Bi2TlO6 (space group P4_2/mnm, #136)
functional: r2SCAN meta-GGA
shear modulus: 51 GPa
Young's modulus: 136 GPa